First-principles data

crystal & symmetry & system & theory & remark & result \\
\hline
Fe3Co4 & R3 & - & MACE-MPA-0 (machine-learned potential) & - & C11 244.9 GPa; C12 108.9 GPa; C13 76.06 GPa; C33 285.1 GPa; C44 32.08 GPa \\
C$_{32}$H$_{30}$O$_8$S$_2$ & P$\bar{1}$, #2 & at p = 2 GPa & HISS & doubtful & reciprocal of the direction-averaged inverse hole effective mass 6.728 m0 \\